Simulation summary

DD-PBE0 predicts that an O vacancy holding one H in amorphous In-Ti oxide (In:Ti = 5:1) (remark: a learned potential made the glass; not checked against measurements; single trapped electrons weren't searched, and may be lower in hybrids; some of its traps are shallow in r2SCAN, and may ionise in a larger cell; leaves out sites that trap nothing; at some sites another trap is over 1 eV lower) has a standard deviation of the ε(+1/-1) transition level across defect sites of 0.26 eV and a site-to-site variation (standard deviation) of the +1/-1 level, after any energetically favourable hop at each charge of 0.27 eV. rev-vdW-DF2 gives CH3CHCH adsorbed on Al/Ru-terminated RuAl(110) (remark: this method missed its lab check; some starts fell apart, so it may be short-lived) an E$_f$ (vs. CH$_4$(g), H$_2$(g)) of 1.90 eV. harmonic transition-state theory on rev-vdW-DF2 predicts that Rh(CH$_2$CHCH$_2$)(CO)$_2$* → Rh(CH$_2$CHCH)(CO)$_2$* + H* on Al/Rh-terminated RhAl(110) with 5.9 preadsorbed CH$_3$ per nm² (cell cross-section 1.01 nm^2) (remark: this method missed its lab check on clean surfaces' barriers; the barrier may be too high, as the path starts above the reactants' lowest state; the layer rearranges into a higher form than its reference, and a lower one may exist; may be too fast, as any rise to the separated fragments isn't counted) has a base-10 logarithm of the forward reaction rate constant in s⁻¹ at 200 °C of -4.8, a base-10 logarithm of the forward reaction rate constant in s⁻¹ at 300 °C of -1.6, a base-10 logarithm of the forward reaction rate constant in s⁻¹ at 400 °C of 0.6 and a log10(reaction probability per collision from the gas) at 300 °C, site blocking by the layer ignored of -3.1. hybrid DFT (HSE06) gives C on Si's site next to In on Si's site in diamond cubic Si [Fd-3m] (charge 0, spin 1/2, about Cs symmetry, nucleus: Si with 3 Si at 2.32 to 2.34 Å and 1 In at 2.61 Å, with the most spin, mean of 2 alike) (remark: the cell is far too small for this state; the isotropic part lacks core polarization) a Fermi-contact hyperfine coupling a for silicon-29 of -16.4 MHz and an anisotropic ²⁹Si hyperfine constant b (A∥ = a + 2b) of -12.5 MHz. PBE0-D3(BJ)/SMD//B3LYP-D4 gives the aqueous cleavage of the Si-O bond of Si(OSiH3)2(SiH3)-OSiH3 (a cluster model of silicon's native oxide) by H3PO4 (microsolvated by 3 extra waters, 1 mol/L etchant, associative route) (remark: this method missed its lab check; the change with temperature is unreliable) a log10 k (Eyring, per bond, k in s⁻¹, 80 °C, 1 M etchant) of -0.3 and a log10 k (Eyring, per bond, k in s⁻¹, 160 °C, 1 M etchant) of -0.1. RPBE predicts that Mn_Co substitutional defect at the coincidence-site interface of B20-type CoSi(001) and Ti-terminated TiN(111) (one solute per 1.15 nm² of interface, lattice-matched at 6:15 surface cells with a 0° twist, mismatch strain of 1.5% and -2.4% taken up by TiN) (remark: not checked against measurements; an idealized interface, with no sites tried inside the TiN; the interface was relaxed in a higher electronic state) has an energy of the solute at its most stable segregation site minus that on a substitutional site in bulk CoSi of -0.40 eV. hybrid DFT (HSE06) gives a near-interface V_As in a pseudomorphic In$_{0.5}$Ga$_{0.5}$P/GaAs(001) heterostructure (depth 7.7 Å in GaAs from interface 1, 4 Ga nearest neighbours) (remark: one site in one model; a metastable level; the defect moves or rebonds away from this site; not converged with the cell's size; this method missed its lab check; includes rebonding) a vertical transition level relative to the valence band maximum of GaAs, q = -1 → -2 of 1.62 eV, a reorganisation energy released in charge state -2 after vertical charge transition from -1 of 0.44 eV, a vertical transition level relative to the valence band maximum of GaAs, q = -2 → -1 of 0.39 eV, a reorganisation energy released in charge state -1 after vertical charge transition from -2 of 0.79 eV and a total mass-weighted displacement, -1/-2 of 19.1 amu^½ Å. DFT (r2SCAN) gives scandium diffusion by exchange with a vacancy in Ta [Im-3m] (replacing tantalum, with a tantalum-site vacancy as its partner) a Bader charge on Sc at the saddle point of 1.37 e, a local magnetic moment on Sc in the transition state of 0 Bohr magnetons, a relaxation volume ΔV$_{rel}$ at the transition state of -3.8 Å^3 and a minimum Sc-Ta distance at the transition state of 2.88 angstrom.